Within harmonic transition-state theory on RPBE//rev-vdW-DF2, the reaction Ru(Me-amd)2(CO)2* + O* → Ru(CH3NC(CH3)NCH2)(Me-amd)(CO)2* + OH* on Ru(0001) (Me-amd: N,N'-dimethylacetamidinate) is found to have a log10 of the forward reaction rate per site in s⁻¹ at unit coverages and 200 °C of -3.2, a log10 of the forward reaction rate per site in s⁻¹ at unit coverages and 300 °C of -0.3, a log10 of the forward reaction rate per site in s⁻¹ at unit coverages and 400 °C of 1.8 and a lg(k_rev/s⁻¹) at 300 °C, site-normalised, unit coverages of -2.4.
Within harmonic transition-state theory on RPBE//rev-vdW-DF2, the bond scission of adsorbed AlH2Cl that gives AlHCl* and H* on molybdenum (110) is found to have a log10 of the forward rate constant in s⁻¹ at 200 °C of 12.6, a log10 of the forward rate constant in s⁻¹ at 300 °C of 12.6, a log10 of the forward rate constant in s⁻¹ at 400 °C of 12.6, a lg(k_rev/s⁻¹) at 300 °C, site-normalised, unit coverages of 10.0 and a log10 of the reactive sticking probability at 300 °C of 0.0.
loss of a C atom from CCCC* to the Al/Ni-terminated NiAl(110) surface, leaving CCC* + C* was studied in harmonic transition-state theory on optB88-vdW//rev-vdW-DF2 (remark: the same calculation in rev-vdW-DF2 missed its lab check on barriers), where its log10 of the forward rate constant in s⁻¹ at 200 °C equals -3.9, its log10 of the forward rate constant in s⁻¹ at 300 °C equals -1.1, its log10 of the forward rate constant in s⁻¹ at 400 °C equals 0.9 and its lg(k_rev/s⁻¹) at 300 °C, site-normalised, unit coverages equals -0.5.
Within harmonic transition-state theory on r2SCAN+rVV10//rev-vdW-DF2, the reaction CHC(CF3)O* → CC(CF3)O* + H* on Ir(111) (remark: the same calculation in rev-vdW-DF2 missed its lab check on barriers) is found to have a log10 of the forward rate constant in s⁻¹ at 200 °C of 9.4, a log10 of the forward rate constant in s⁻¹ at 300 °C of 10.1, a log10 of the forward rate constant in s⁻¹ at 400 °C of 10.6 and a lg(k_rev/s⁻¹) at 300 °C, site-normalised, unit coverages of 8.6.